thermal ALD of Rh on Rh(100) from [RhCl(PF3)2]2, then H2 (doses: 10 Pa for 2 s then 100 Pa for 10 s, with 5 s purges) was studied in a mean-field microkinetic model on r2SCAN+rVV10//rev-vdW-DF2 (worse than guessing on published processes) (remark: this model missed its lab check; self-limited growth; not yet steady), where its net Rh growth per cycle (300 °C) equals 3.5 atoms/nm².